Calculated properties

Nb_Pd in a penta-PdSe$_2$ single layer without substrate
functional: r2SCAN+rVV10
remark: such values missed their lab check
transition level above valence band (+1/0): 0.20 eV
transition level below conduction band (+1/0): 1.41 eV
transition level relative to the vacuum level (+1/0): -5.42 eV

reaction CH$_2$CHCCCHCHC* + O* → CHCHCCCHCHC* + OH* on the Ir(100) surface
functional: RPBE//rev-vdW-DF2
activation barrier from the separately adsorbed reactants: 1.18 eV

interstitial Cl near the interface of HfO2/SiO2 on Si(001) (model 2), 1.7 Å into the amorphous SiO2 from interface 4, the lower (001) face of Si against SiO2, bonded to 1 Si at charge +1, bonded to 1 Hf + 1 Si at charge -1
functional: HISS
remark: one site in one model; its rebonding leaves an atom further out short of a bond; not converged with the cell's size; its depth differs with its charge; the same calculation in HSE06 missed its lab check
effective correlation energy U (charge 0): 0.63 eV

amorphous multicomponent oxide with In, Ga and Zn cations in a mole ratio of 1:1:2, Zn atom (bonded to 3 O; 3.58 Å from the defect) at an O vacancy (charge 0; the missing O was bonded to 2 Ga and 1 Zn; nearest metals Ga at 1.5 Å, Ga at 1.7 Å, Zn at 2.0 Å, Zn at 3.5 Å and Ga at 3.6 Å)
functional: DFT (r2SCAN)
remark: not checked against measurements; a learned potential made the glass; with the core hole its sign may differ
initial-state Zn 1s binding-energy shift (relative to its element's mean in the defect-free film): 0.58 eV
initial-state Zn 1s binding-energy shift (relative to the same atom without the defect): 0.02 eV

rock-salt phase of Al$_{0.75}$Sc$_{0.25}$N containing 4.17 at.% Hf (cation basis) and 4.17 at.% C (anion basis), stress-free, Al$_{34}$Sc$_{12}$Hf$_2$C$_2$N$_{46}$ SQS supercell, one configuration
functional: r2SCAN+rVV10
effective coordination number of Al: 5.8
mean bond length of Al: 2.067 Å
effective coordination number of Sc: 5.9
mean bond length of Sc: 2.166 Å
effective coordination number of Hf: 5.9
mean bond length of Hf: 2.150 Å

clean α-Al$_2$O$_3$(0001) surface, Cl atom (in Cl3Si; bonded to Si, and to Al of the surface; one of 2 alike) of the adsorbed product of the step SiCl3* → SiCl2* + Cl* (earlier: Si2Cl6 dissociates at its bond to SiCl3; SiCl3 = trichlorosilyl), 0.73 nm⁻² coverage
functional: HSE06 ΔSCF on r2SCAN+rVV10 geometries
remark: not checked against measurements; the product may have lower forms
core-level Cl 2p3/2 binding-energy shift (relative to Cl bonded to Si in gaseous Si2Cl6): -2.15 eV

amorphous InGaZnO4, In atom (bonded to 5 O; 3.80 Å from the defect) at interstitial H (charge +1; as a hydroxyl; nearest metals Ga at 2.5 Å, Ga at 2.5 Å, In at 2.8 Å, In at 2.8 Å and Ga at 3.2 Å)
functional: DFT (r2SCAN)
remark: such values missed their lab check, which had only other elements; a learned potential made the glass; includes a lasting rearrangement of the glass; the sign means little, as η is near 1
quadrupole coupling C_Q of ¹¹⁵In: -131 MHz
field-gradient asymmetry η: 0.91

(V_O + 2H) defect near the interface of Al$_2$O$_3$ with the GaN(0001) substrate, Ga-face (0001) GaN/a-Al$_2$O$_3$ interface 1, 0.8 Å into the Al$_2$O$_3$
functional: HISS
remark: one site in one model; a metastable level in HSE06; the passivant doesn't stay bonded at the defect; a nearby site is lower; a lower state of another sort isn't counted; the same calculation in HSE06 missed its lab check
transition level above valence band of GaN (+4/+3): 2.02 eV

dissociation of adsorbed Ni(CH$_2$CHCH) into adsorbed Ni and adsorbed CH$_2$CHCH on the Al-terminated Ni$_2$Al$_3$(10-11) surface
functional: rev-vdW-DF2
remark: this method missed its lab check
activation barrier from the adsorbed reactant: 0.52 eV

bare Si(100), with buckled dimers (p(2×2)), N atom (bonded to 2 C and Ta; one of 3 alike) of intact adsorbed Ta(NMe2)5, coverage 0.85 per nm²
functional: r2SCAN ΔSCF on r2SCAN+rVV10 geometries
remark: not checked against measurements; partly dissociated, with a bond stretched by over 18%; at best metastable, as a reacted form is lower
initial-state part of the N 1s shift (relative to N bonded to 2 C and Ta in gaseous Ta(NMe2)5, a mean over 5 such atoms): 3.52 eV

GaP, substitutional Pt on the Ga site, net charge +1, S = 1 spin state, roughly Cs-symmetric
functional: PBEsol on HSE06 geometries
remark: the ground state is unsure
net spin on all the Ga atoms: 0.32 electrons
net spin on all the P atoms: 1.18 electrons
net spin on all the Pt atoms: 0.50 electrons

anatase TiO$_2$ co-doped with 1 Gd and 1 Ta on Ti sites per 16 formula units, relaxed to zero stress, lowest-energy configuration sampled, SG P1, axes as in ideal anatase, a ≤ b
functional: DFT-LDA
remark: not checked against measurements
lattice constant a: 3.768 Å
lattice constant b: 3.775 Å
lattice constant c: 9.686 Å
volume per formula unit: 34.44 Å³
largest deviation of a cell angle from 90°: 0.5 degrees

gaseous InMe(OMe)2, name: dimethoxo(methyl)indium
functional: binary-encounter-Bethe (BEB) theory on Hartree-Fock orbitals with an ωB97M-V threshold
remark: this method missed its lab check
peak total electron-impact ionization cross section: 15.5 Å²

AlN, Sc–H complex (Sc$_{\mathrm{Al}}$–H$_{\mathrm{i}}$), charge 0, spin 1/2, about Cs symmetry, nucleus: Al with 4 N at 1.88 to 1.90 Å, 3.95 Å from the atom with the most spin, mean of 2 alike
functional: hybrid DFT (HSE06)
remark: this charge is never the stable one; the isotropic part lacks core polarization
isotropic ²⁷Al hyperfine coupling a: 24.5 MHz
axial ²⁷Al hyperfine coupling b (A∥ = a + 2b): 2.76 MHz

reaction CH$_2$C(O)CHCO* + O* → CHC(O)CHCO* + OH* on the Rh(100) surface
functional: harmonic transition-state theory on rev-vdW-DF2
remark: this method missed its lab check on barriers
log10 of the forward rate constant in s⁻¹ (200 °C, per site at unit coverages): 0.2
log10 of the forward rate constant in s⁻¹ (300 °C, per site at unit coverages): 2.3
log10 of the forward rate constant in s⁻¹ (400 °C, per site at unit coverages): 3.8
log10 of the backward rate constant in s⁻¹ (300 °C, per site at unit coverages): 5.1

HfO$_2$ in Pca2$_1$, orthorhombic, substitutional N on the O site, 4-fold Hf-coordinated O site, mean distance 2.18 Å, total magnetic moment 1 μB for q = 0 and 0 μB for q = -1, metastable configuration for q = 0
functional: DFT (r2SCAN)
remark: such values missed their lab check
emission width at 0 K (electron capture at charge 0): 0.52 eV

reaction Zr(cyclo[C(CH3)CHCCHCH])(CH3O)(MeCp)(CH3)* → Zr(CH3O)(MeCp)(CH3)* + cyclo[C(CH3)CHCCHCH]* on Al-terminated D023-ZrAl3(110)
functional: harmonic transition-state theory on RPBE//rev-vdW-DF2
log10 of the forward rate constant in s⁻¹ (200 °C): 6.9
log10 of the forward rate constant in s⁻¹ (300 °C): 8.1
log10 of the forward rate constant in s⁻¹ (400 °C): 9.1
log10 of the backward rate constant in s⁻¹ (300 °C, per site at unit coverages): 7.2

alpha-CaF$_2$, vacancy–vacancy complex (V$_{\mathrm{F}}$–V$_{\mathrm{F}}$), global-minimum configuration found for each charge state
functional: hybrid DFT (HSE06)
remark: the supercell may bias an open shell's anisotropy; a doubtful electronic state; not checked against measurements
transition level above the valence band top at a hydrostatic volume change of -1.5% (0/-1): 8.601 eV
transition level above the valence band top at a hydrostatic volume change of +1.5% (0/-1): 8.495 eV
transition level above the valence band top at -2% biaxial strain in the (001) plane in the most favourable orientation (0/-1): 8.606 eV
transition level above the valence band top at +2% biaxial strain in the (001) plane in the most favourable orientation (0/-1): 8.360 eV
transition level above the valence band top at -1% strain under uniaxial stress along [110] in the most favourable orientation (0/-1): 8.550 eV
transition level above the valence band top at +1% strain under uniaxial stress along [110] in the most favourable orientation (0/-1): 8.524 eV

β-Ga$_2$O$_3$ in C2/m, monoclinic, F–Fe complex (F$_{\mathrm{O}}$–Fe$_{\mathrm{Ga}}$), charge +1, spin 5/2, on the O site with 3 Ga at a mean 1.91 Å and the Ga site with 6 O at a mean 2.00 Å, about C1 symmetry, nucleus: Ga with 4 O at 1.83 to 1.86 Å, 3.35 Å from the atom with the most spin
functional: PBEsol on HSE06 geometries
quadrupole coupling eQVzz/h of ⁶⁹Ga: 15.1 MHz
net spin on the atom (in its Voronoi cell): 0.011 electrons

GaAs in F-43m, cubic, germanium on the arsenic sublattice at the As core of an undissociated 60° perfect dislocation, Burgers vector 1/2⟨110⟩, line along ⟨110⟩, glide plane (111), core structure: glide set, with a 5/7 ring and a single period, one defect per 16.0 Å of line
functional: HSE06 on r2SCAN geometries
remark: not checked against measurements
most stable charge state (at the core, Fermi level at mid-gap): 1 e
most stable charge state (in the bulk, Fermi level at mid-gap): -1 e

baddeleyite (ZrO$_2$), Ca–vacancy complex (Ca$_{\mathrm{Zr}}$–V$_{\mathrm{O}}$), charge -1, spin 1/2, on the O site with 3 Zr at a mean 2.09 Å, about C1 symmetry, nucleus: Zr with 7 O at 2.06 to 2.27 Å, 3.4 Å from the atom with the most spin
functional: hybrid DFT (HSE06)
remark: hardly checked against measurements for such a metal; much of the isotropic part may be the PAW potential's error; the isotropic part is numerically unsure by about 3 MHz; the orbital term is left out, and may be large; the isotropic part lacks core polarization
principal ⁹¹Zr hyperfine value (smallest in size): -8.46 MHz
principal ⁹¹Zr hyperfine value (middle in size): -9.36 MHz
principal ⁹¹Zr hyperfine value (largest in size): -10.3 MHz

the fourth transition state in the aqueous cleavage of the Si-Ge bond of SiH2(GeH3)-GeH3 (a cluster model of SiGe) by F⁻, 6 further explicit waters, etchant at 1 mol/L, associative path; at this point: H transfer
functional: ωB97M-V/SMD//B3LYP-D4
intrinsic atomic orbital charge on the central Si: 0.92 e
intrinsic atomic orbital charge on the leaving Ge: -0.13 e

uncovered (111) face of aluminum, C atom (in C3H9Pt; bonded to 3 H and Pt; C-Pt 2.20 Å) of reacted Pt(MeCp)Me3 (split into C3H9Pt (on Al) and C6H7 (on Al)), 0.91 nm⁻² coverage
functional: RPBE ΔSCF on r2SCAN+rVV10 geometries
remark: not checked against measurements; other products may be lower
core-level C 1s binding-energy shift (relative to C bonded to 3 H and Pt in gaseous Pt(MeCp)Me3, after adding the adsorbate-free surface's work function): -1.42 eV

Si0.5Ge0.5(100)-(2×1), with one F on each dimer atom, etch step F(g) → F (on its neighbour Si), with the surface's Si-Si parted (the first reaction of F• near the Ge-Si back bond of (*Ge)(*Si)(*SiF)GeF), near the site: one Si atom starts bonded to Si at 2.34, Si at 2.37, Si at 2.37, Ge at 2.40 Å, 1.22 nm² cell
functional: r2SCAN+rVV10
remark: not checked against measurements; one random arrangement of the alloy
reaction energy (from the separated reactants to the product): -3.40 eV

AlH$_3$F(ads) → AlH$_3$(ads) + F(ads) on RuAl(110) with mixed Al/Ru termination
functional: RPBE//rev-vdW-DF2
remark: this method puts whole depositions too far uphill
reaction energy (each species adsorbed separately): 0.57 eV

rutile TiO$_2$, substitutional Os on the Ti site, charge +3, spin 1/2, about D2h symmetry, nucleus: Os with 6 O at 1.84 to 1.88 Å, part of the defect and with the most spin
functional: r2SCAN on HSE06 geometries
net spin on the atom (in its Voronoi cell): 0.641 electrons

germanium Ge-Ge bond oxidation (aqueous, oxidizer H$_2$O$_2$, cluster model Ge(GeH$_3$)$_2$(OH)-GeH$_3$), 3 additional explicit water molecules, 1 M etchant, stepwise oxidation, alternative to the lowest pathway found
functional: r2SCAN-D4/SMD//B3LYP-D4
remark: this method missed its lab check; ωB97M-V's barriers for Ge and SiGe are far above those from measured etch rates
Gibbs energy barrier at 25 °C (largest rise from the reactants or any minimum reached first): 137.8 kJ/mol

Al$_{0.75}$Sc$_{0.25}$N with 6.25% cation-site Si doping compensated by 2.08% cation-site vacancies in the layered-hexagonal (h-BN-type) phase, layers held planar, on a wurtzite-phase (0001) template at 0% epitaxial strain, single quasirandom Al$_{32}$Sc$_{12}$Si$_3$N$_{48}$ supercell
functional: DFT (r2SCAN)
remark: not checked against measurements
energy relative to the wurtzite film: 292.8 meV per formula unit

Hf0.5Zr0.5O2/SiO2 on Si(001), Si atom (bonded to 4 O at 1.59 to 1.69 Å; 2.5 Å from the defect's centre; 0.9 Å into the amorphous SiO2 from the SiO2/Hf0.5Zr0.5O2 interface nearest the channel's lower face) at interstitial H (charge -1; 1.6 Å into the amorphous Hf0.5Zr0.5O2 from the SiO2/Hf0.5Zr0.5O2 interface nearest the channel's lower face) in a stack
functional: r2SCAN ΔSCF on HSE06 geometries
remark: atoms' shifts narrowly missed their lab check; one small model of the interface; includes a wider rearrangement of the stack; the frozen core made Si's shifts 12% too large in test molecules; includes this model's interface dipole
core-level Si 2p binding-energy shift (relative to the mean line inside the Si without the defect): 3.79 eV

gaseous AlMe2(hmds), name: (bis(trimethylsilyl)amido)dimethylaluminium
functional: ωB97M-V without VV10//ωB97X-D3(BJ)
remark: not checked against measurements
mean static electronic polarizability: 26.4 Å³

ordered Ga$_{0.875}$Al$_{0.125}$As in F-43m, cubic, substitutional vanadium on the Al site, ordered phase of the alloy
functional: DD-RSH-CAM
remark: spin-orbit coupling matters here, and is left out; less sure for a partly filled d or f shell; this method missed its lab check
transition level above valence band (0/-1): 1.23 eV
transition level below conduction band (0/-1): 0.48 eV

BCl$_3$ adsorption complex on clean Nb(110), coverage 0.81 × 10¹⁴ cm⁻², molecular state
functional: r2SCAN+rVV10
remark: at best metastable, as a reacted form is lower in r2SCAN+rVV10
shortest bond from adsorbate B to surface Nb: 2.47 Å
shortest bond from adsorbate Cl to surface Nb: 2.56 Å
largest change in B-Cl bond length on adsorption: 0.162 Å